Crystal, Space group, Theory, Calculated lowest direct band-gap energy E_dir [eV]
rhombohedral Ni2OS, "R-3m, no. 166", SCAN, 2.190
cubic HfSiO4 (hafnium orthosilicate), "F-43m, no. 216", GW (G0W0 from PBE), 7.034